Relaxed structures from a DFT study of N on O's site near the interface of amorphous Al2O3 on amorphous InGaZnO4

They can include metastable forms and reference structures, such as a clean host or a free molecule. Learned potentials proposed many of the starting structures, and made any amorphous part.

A periodic cell (Al104Ga40In40NO315Zn40, charge -1), relaxed in HSE06:
540
Lattice="11 11 0 -11 11 0 0 0 25.6374" pbc="T T T"
Ga -2.65 3.723 0.235
O 7.539 9.429 0.236
O -3.436 9.456 0.223
O 0.249 9.914 0.244
O 0.243 20.88 0.215
Ga -2.742 14.759 0.281
In 2.579 3.931 0.446
O 5.598 7.169 0.479
In 2.58 14.948 0.48
Zn -4.115 11.215 0.633
Zn 6.837 11.187 0.637
Zn 3.531 11.545 0.64
O -5.3 7.189 0.652
Zn -7.472 11.537 0.653
In 3.536 7.506 1.044
Ga -5.337 16.312 1.002
O -2.061 16.331 1.05
In -1.617 20.055 1.033
O -2.032 5.314 1.066
In -0.066 6.114 1.127
In -7.427 7.509 1.064
O 1.362 7.698 1.113
In -1.61 9.064 1.053
O -5.136 14.227 1.146
Ga 5.687 16.3 1.066
In -0.069 17.123 1.139
O 1.38 18.694 1.113
O 5.811 14.23 1.184
O 3.814 5.377 1.268
O 3.83 16.391 1.289
O -1.913 2.677 1.598
Zn -0.003 2.863 1.593
O -7.671 9.804 1.579
O 3.319 9.82 1.578
O -7.947 13.207 1.618
O 3.041 13.207 1.63
O -1.945 13.697 1.6
Zn -0.036 13.892 1.608
O 0.379 0.927 1.704
O 0.375 11.966 1.727
Zn -9.553 9.641 1.802
Zn 1.449 9.63 1.821
O 0.895 4.461 2.187
O 0.89 15.477 2.189
O -5.192 11.285 2.317
O 5.788 11.282 2.326
O -1.363 7.523 2.524
O 8.798 10.534 2.487
O -2.199 10.554 2.493
Ga -5.182 13.107 2.542
O -1.349 18.516 2.513
Ga 5.808 13.105 2.565
O -4.642 16.599 2.8
O -4.628 5.57 2.862
Zn -2.568 5.773 2.906
Zn -2.583 16.789 2.907
O 4.29 7.705 3.039
O -6.713 7.701 3.073
Ga -0.633 11.286 3.084
Ga 10.361 11.277 3.069
In 4.26 9.884 3.448
Ga -8.15 13.02 3.418
Ga 2.837 13.018 3.427
Zn -2.148 2.857 3.494
O 0.402 9.716 3.49
In -6.733 9.877 3.454
Zn -2.153 13.856 3.51
O 0.408 20.714 3.484
O 1.067 6.715 3.707
O 1.07 17.716 3.72
O -3.843 13.049 3.81
O 7.166 13.042 3.808
Ga -0.262 7.963 3.944
O -6.394 13.668 3.854
O 4.596 13.659 3.88
Zn -6.002 15.676 3.933
Ga -0.257 18.968 3.939
Ga 1.353 4.87 3.952
Zn 4.99 15.67 3.972
Ga 1.345 15.872 3.966
In -3.622 10.903 4.13
In 7.371 10.903 4.122
O -8.095 11.349 4.117
O 2.897 11.349 4.132
Zn 2.886 7.115 4.248
O -1.72 15.555 4.248
O -1.716 4.546 4.258
In -4.989 7.329 4.285
In 5.997 7.331 4.273
Zn 2.886 18.115 4.275
O 1.66 3.004 4.369
O -4.981 9.388 4.406
O 6.012 9.387 4.402
O 1.64 14.006 4.366
O -0.881 1.447 4.469
O 3.218 5.181 4.541
O -0.892 12.453 4.484
O 3.207 16.175 4.566
O -3.124 6.911 5.036
Zn -9.394 10.182 5.023
Zn 1.605 10.169 5.029
O -3.129 17.907 4.999
O -8.033 8.834 5.13
O 2.973 8.825 5.114
O -2.262 10.072 5.515
O 8.729 10.073 5.502
Ga -5.291 13.408 5.482
Ga 5.689 13.403 5.506
O -4.832 15.214 5.495
O 6.158 15.204 5.527
Zn 0.131 2.96 5.667
O -0.38 8.111 5.738
Zn 0.127 13.956 5.676
O -0.396 19.113 5.733
O 0.86 4.91 5.874
In -2.766 5.011 5.949
O -4.425 11.881 5.938
O 6.561 11.877 5.936
O 0.848 15.912 5.888
In -2.773 16.013 5.942
O -5.961 6.844 6.12
O 5.051 6.847 6.118
In 2.794 4.029 6.346
In 2.784 15.039 6.374
In -1.235 11.54 6.491
In 9.766 11.542 6.467
In -2.348 8.231 6.581
O -6.854 13.321 6.57
O 4.131 13.325 6.592
In -2.369 19.228 6.554
Zn 0.282 6.543 6.71
O -10.188 10.737 6.72
O 0.821 10.739 6.724
Zn 0.267 17.551 6.712
In -7.135 8.309 6.934
In 3.864 8.304 6.925
O -1.265 2.597 7.026
O -1.271 13.599 7.037
Zn -8.255 11.949 7.115
Zn 2.734 11.944 7.111
O 1.494 2.536 7.183
O 1.488 13.541 7.192
O -6.851 10.406 7.298
O 4.147 10.399 7.289
Zn -5.376 5.402 7.379
O -1.602 6.305 7.368
Zn -5.375 16.412 7.385
O -1.625 17.315 7.359
O 1.734 7.705 7.607
O 1.718 18.709 7.616
In -4.626 10.829 7.672
In 6.369 10.823 7.668
O -3.572 4.437 7.781
O -3.944 8.822 7.818
O 7.059 8.821 7.815
O -3.579 15.439 7.777
Ga 0.82 9.315 7.923
Ga 0.818 20.325 7.929
O 3.986 4.498 7.976
O 3.983 15.498 8.005
O 8.44 11.427 8.136
O -2.558 11.425 8.16
In -2.909 13.567 8.512
In 8.088 13.557 8.495
Ga -6.579 13.733 8.545
O -0.866 9.061 8.65
Ga 4.41 13.723 8.566
O -4.913 12.897 8.651
O 6.083 12.898 8.664
O -0.862 20.078 8.678
In 0.255 3.02 8.818
In 0.245 14.025 8.821
Zn -2.436 5.508 9.007
O -6.808 8.34 9.026
O 4.2 8.338 9.02
Zn -2.451 16.523 9.008
O -7.664 12.187 9.122
O 3.333 12.17 9.114
Ga -7.114 10.238 9.19
Ga 3.887 10.232 9.182
O -5.093 6.118 9.27
O 5.915 6.122 9.281
O -9.023 9.789 9.355
O 1.978 9.776 9.354
O -0.026 1.104 9.575
O -1.566 3.779 9.621
Zn 2.268 7.611 9.577
In -4.711 8.143 9.648
O -0.027 12.097 9.555
O -1.559 14.804 9.63
Zn 2.252 18.604 9.582
In 6.294 8.15 9.655
O -5.302 10.395 9.784
O 5.7 10.391 9.777
O 1.69 3.91 9.997
In -1.627 10.931 9.997
In 9.379 10.909 9.96
O 1.663 14.903 10.028
Ga -1.011 7.905 10.147
O -2.666 7.048 10.222
Zn -9.326 11.52 10.178
Zn 1.674 11.518 10.156
O -2.669 18.066 10.231
Ga -1.012 18.917 10.176
Ga 4.718 5.308 10.399
O 0.498 6.935 10.389
O 4.503 14.442 10.379
O -6.467 14.452 10.359
Ga 4.695 16.299 10.368
O 0.488 17.935 10.406
Zn -4.856 12.25 10.554
Zn 6.142 12.233 10.565
O -2.903 12.509 10.594
O 8.098 12.472 10.593
O 3.231 6.45 10.775
O 3.22 17.438 10.766
Ga 2.886 3.032 11.173
Ga 2.857 14.032 11.21
O -1.246 9.37 11.311
O -1.244 20.389 11.333
In 1.237 5.352 11.589
In 1.183 16.335 11.619
In -1.812 2.821 11.725
O -8.814 12.445 11.742
O 2.188 12.415 11.735
In -1.797 13.843 11.753
O -5.11 8.49 11.937
O -7.625 9.372 11.869
O 3.388 9.372 11.894
O -5.55 5.937 12.022
O 5.454 5.948 12.047
Zn -3.453 6.259 11.97
Ga -6.778 7.526 11.986
Ga 4.236 7.537 12.009
O 5.902 8.503 11.96
Zn -3.446 17.281 11.991
O -0.051 3.707 12.172
O -5.749 12.225 12.233
O 5.279 12.23 12.261
O -0.047 14.697 12.268
O -2.851 4.513 12.407
Zn -6.011 10.338 12.413
O -2.884 15.518 12.393
O 2.871 4.28 12.491
Zn 4.992 10.346 12.455
O 2.842 15.282 12.525
O -0.855 12.085 12.801
O -0.832 1.152 12.859
Ga 0.993 1.317 13.13
Ga -1.195 8.921 13.11
Ga 0.968 12.244 13.098
Ga -1.2 19.948 13.136
O -2.705 7.754 13.198
O -2.695 18.767 13.217
O 0.554 8.254 13.431
Ga -8.708 9.125 13.366
Ga 2.293 9.107 13.38
Zn 4.364 15.909 13.444
Zn 4.343 4.928 13.477
O 3.287 7.34 13.541
O 3.282 18.359 13.526
O 0.553 19.294 13.455
O 0.615 5.591 13.649
O 0.569 16.631 13.649
Ga -5.066 13.045 13.692
Ga 5.952 13.055 13.725
Ga -4.316 8.43 13.755
Ga 6.699 8.447 13.785
O -3.215 13.178 13.766
O 7.807 13.2 13.82
Al 0.015 3.991 13.92
O 1.535 10.733 13.975
O -9.431 10.784 13.954
O -5.125 14.845 14.018
O 5.896 14.861 14.019
Al -3.217 4.065 14.075
O -4.764 10.179 14.062
O 6.267 10.201 14.082
Al 0.081 14.996 14.061
Al -3.24 15.057 14.058
O 1.052 13.542 14.338
O 1.052 2.651 14.367
O -1.493 9.924 14.596
O 9.499 9.941 14.625
Al 0.669 6.956 14.663
Al 0.642 17.985 14.678
In -1.697 12.061 14.791
In 9.317 12.067 14.836
O -1.545 14.788 14.825
O -1.501 3.867 14.855
O -3.515 5.575 15.047
O -3.514 16.582 15.029
O -7.882 9.229 15.127
O 3.124 9.218 15.134
O -5.242 7.601 15.215
O 5.755 7.608 15.226
Al -7.344 7.5 15.338
O 4.157 5.705 15.397
Al 3.664 7.506 15.371
O -5.687 12.449 15.371
O 5.335 12.46 15.403
O 4.143 16.693 15.36
O -0.792 7.21 15.594
O -0.795 18.245 15.645
Al 1.967 10.412 15.736
Al -9.025 10.453 15.698
Al -4.826 10.923 15.663
Al 6.207 10.94 15.689
O 1.987 17.763 15.747
Al -5.155 5.659 15.833
O 1.995 6.763 15.753
Al -5.138 16.688 15.841
O 3.089 3.437 15.903
O 3.099 14.399 15.871
Al -1.143 8.948 16.041
Al 1.414 2.564 16.14
Al -2.349 6.474 16.077
Al 1.433 13.518 16.094
O 0.684 15.264 16.086
Al 2.468 16.042 16.101
Al -2.372 17.502 16.08
Al -1.166 19.983 16.102
Al 2.502 5.087 16.2
O -3.183 11.294 16.199
O 7.843 11.31 16.247
O -8.745 12.031 16.329
O 2.261 11.997 16.337
O -0.444 1.895 16.434
O 0.724 4.289 16.417
O -2.783 8.237 16.38
O 8.181 8.26 16.359
O 0.473 9.62 16.425
O -0.45 12.864 16.445
Al -6.387 13.762 16.431
O 0.481 20.678 16.382
Al 4.597 13.732 16.48
Al -1.156 14.565 16.644
Al -1.134 3.588 16.703
O -5.469 9.736 16.783
O 5.538 9.761 16.777
O -5.218 15.09 16.775
O 5.757 15.08 16.8
Al -4.473 8.209 16.919
Al 6.502 8.229 16.942
O -2.072 5.129 17.212
O -2.902 13.768 17.194
O 8.095 13.791 17.238
O -2.058 16.12 17.168
O -7.042 7.656 17.294
O 4.015 7.683 17.349
O -4.337 6.386 17.353
O -4.304 17.389 17.356
Al -3.7 4.291 17.637
Al -3.677 15.278 17.607
O 2.715 10.138 17.676
O -8.267 10.168 17.682
Al -6.808 9.301 17.838
Al -3.1 12.124 17.756
Al 7.899 12.148 17.807
Al 4.224 9.355 17.876
O -6.68 12.925 17.937
O 2.523 16.209 17.868
O 2.621 5.268 17.962
O 4.274 12.894 17.986
O 1.548 2.555 18.139
O 1.54 13.582 18.068
Al 0.987 20.584 18.09
Al 1.013 9.538 18.153
Al 2.619 12.032 18.195
Al -8.353 12.063 18.166
Al 2.729 17.872 18.336
O -0.711 3.482 18.55
Al 1.147 4.342 18.55
Al 2.88 6.907 18.508
O -0.683 14.502 18.477
O -0.819 20.078 18.521
O 1.436 7.901 18.63
O -0.763 9.069 18.635
O -4.508 11.499 18.631
Al -0.119 12.784 18.614
Al 1.147 15.298 18.635
O 1.374 18.947 18.56
Al -0.1 1.795 18.724
O -4.267 8.483 18.698
O 6.738 8.504 18.708
O 6.488 11.55 18.668
O -1.675 11.785 18.726
O 0.87 11.219 18.811
O 9.341 11.801 18.763
O 0.086 5.737 18.88
O -10.129 11.188 18.865
O 0.113 16.736 18.87
Al -3.791 6.775 19.134
Al -3.794 17.817 19.133
Al -1.551 16.028 19.198
O -3.535 4.743 19.338
Al -1.547 5.031 19.252
O -2.064 6.824 19.349
Al -0.292 7.411 19.299
O -3.474 15.649 19.306
O -2.056 17.818 19.297
Al -0.308 18.421 19.253
Al 5.087 12.439 19.534
Al -5.857 12.477 19.468
O -6.457 9.326 19.622
O 4.574 9.562 19.581
Al 9.481 10.276 19.639
Al -1.524 10.293 19.66
Al -4.625 9.939 19.779
Al 6.348 9.94 19.837
O -7.636 11.871 19.882
O 3.309 11.833 19.975
O 3.445 17.736 19.95
O 3.581 6.748 20.126
O -5.063 6.393 20.326
O 1.864 15.25 20.346
O 1.831 4.291 20.351
O 6.068 6.301 20.36
O 0.428 12.937 20.427
O -4.933 13.728 20.432
O 5.929 13.869 20.416
O 0.442 1.883 20.506
O -3.019 10.141 20.491
O 8.008 10.118 20.494
Al -6.166 7.757 20.732
O 1.896 9.708 20.741
Al -10.039 11.166 20.747
Al 0.944 11.229 20.7
Al -4.774 15.54 20.754
Al 6.139 15.655 20.777
O -8.926 9.742 20.857
Al -7.239 10.46 20.94
O -5.428 11.31 20.874
O -1.221 15.709 20.928
O -1.24 4.681 20.978
O 0.078 7.444 21.025
Al 3.619 10.245 20.978
O 5.732 11.428 20.972
O 0.113 18.46 20.979
Al 2.975 5.443 21.122
O -0.614 10.457 21.105
Al 2.939 16.471 21.062
O -0.562 21.321 21.078
Al 5.022 7.416 21.32
O -4.808 8.759 21.45
Al 1.297 3.025 21.459
O 4.377 4.403 21.535
O 6.219 8.798 21.48
Al 1.283 14.002 21.468
Al 6.596 12.803 21.732
O 4.37 15.599 21.66
Al 0.072 5.76 21.825
Al 1.616 8.17 21.756
Al -4.364 12.615 21.807
Al 0.05 16.776 21.792
Al 1.664 19.148 21.764
O -7.39 8.219 22.006
O 3.551 8.546 21.987
Al -3.416 9.597 22.12
Al 7.627 9.615 22.13
O 1.841 6.316 22.176
O -2.707 13.309 22.248
O 1.812 17.264 22.159
O -3.83 4.848 22.302
O 8.245 13.339 22.252
O -3.788 15.78 22.29
Al -2.137 4.184 22.434
Al -2.102 15.181 22.385
O 1.014 11.473 22.508
O -8.341 13.406 22.489
O 2.666 13.502 22.519
O 0.478 4 22.646
O -10.026 11.393 22.562
O 0.397 14.954 22.63
O 3.866 11.005 22.72
O -7.147 10.916 22.751
Al -0.403 10.263 22.863
Al -6.858 14.283 22.864
Al 4.141 14.371 22.913
Al -0.399 21.174 22.867
N 5.01 6.634 23.044
O -1.953 9.082 22.985
O -4.008 11.079 22.992
O -1.931 20.023 22.981
O -1.201 5.965 23.082
O 7.151 11.103 23.136
O -5.397 13.316 23.105
O 5.605 13.373 23.119
O -1.206 16.915 23.084
O 0.731 8.874 23.27
Al -8.559 11.815 23.302
Al 2.468 11.883 23.286
O 0.762 19.8 23.269
O -5.957 6.464 23.631
Al -6.851 7.921 23.634
Al 4.086 8.06 23.611
Al -4.514 16.792 23.582
Al -4.419 5.752 23.714
Al -1.717 7.471 23.745
Al -5.653 10.848 23.71
Al 5.37 10.944 23.657
Al 8.469 12.402 23.776
Al -1.741 18.417 23.765
Al -2.284 12.73 23.871
O -1.7 3.63 24.195
O -3.414 7.156 24.187
O -5.639 9.14 24.239
O 5.34 9.248 24.241
O -0.996 11.537 24.183
O 9.937 11.45 24.159
O -1.694 14.537 24.212
O -3.438 18.139 24.174
Al 0.072 3.908 24.317
Al 0.091 14.927 24.325
O -6.947 14.448 24.635
O 4.066 14.489 24.675
O 2.795 8.107 24.773
O 2.832 19.047 24.767
O 2.125 11.539 24.942
Al 1.009 8.414 25.002
O -8.883 11.506 24.962
Al -5.286 13.651 24.986
Al 5.72 13.677 25.032
O -4.388 15.627 25.024
Al 1.036 19.364 25.004
O -4.324 4.59 25.096
Al 6.516 8.235 25.101
O 0.993 5.093 25.225
O -0.749 7.67 25.227
Al -4.452 8.208 25.176
O -5.814 11.807 25.214
O 5.18 11.85 25.204
O 7.49 12.947 25.175
O -3.506 12.958 25.158
O 0.996 16.124 25.217
O -0.748 18.633 25.226
O 0.542 2.532 25.306
O 0.57 13.572 25.337
Al 0.393 0.712 25.459
Al 0.43 11.743 25.494
